{"compound": "cubic Si", "space_group": "Fd3̄m", "system": "under (110)[001] shear, all other stress components relaxed", "method": "r2SCAN", "strain perpendicular to the slip plane at a shear strain of 1.4% [%]": 0.0, "strain perpendicular to the slip plane at a shear strain of 3.5% [%]": 0.0, "strain perpendicular to the slip plane at a shear strain of 7% [%]": 0.1, "strain perpendicular to the slip plane at a shear strain of 10.5% [%]": 0.2, "strain perpendicular to the slip plane at a shear strain of 14% [%]": 0.3, "strain perpendicular to the slip plane at a shear strain of 17.5% [%]": 0.4}